{"compound": "reaction 1/2 [RuCl2(CO)3]2(g) + H2(g) → Ru(s) + 3 CO(g) + 2 HCl(g)", "method": "RPBE//rev-vdW-DF2", "remark": "this method missed its lab check, putting depositions too far uphill", "ΔE_elec of reaction [eV]": 2.64, "ΔrG at 200 °C, pi = 1 bar for every gas [eV]": -0.05, "ΔrG at 300 °C, pi = 1 bar for every gas [eV]": -0.56, "ΔrG at 400 °C, pi = 1 bar for every gas [eV]": -1.07}
{"compound": "reaction Mo((CH3)3CN)2(N(CH3)2)2(g) + 3 H2(g) → Mo(s) + 4 HCN(g) + 8 CH4(g)", "method": "RPBE//rev-vdW-DF2", "remark": "this method missed its lab check, putting depositions too far uphill", "ΔE_elec of reaction [eV]": -0.18, "ΔrG at 200 °C, pi = 1 bar for every gas [eV]": -6.38, "ΔrG at 300 °C, pi = 1 bar for every gas [eV]": -7.60, "ΔrG at 400 °C, pi = 1 bar for every gas [eV]": -8.79}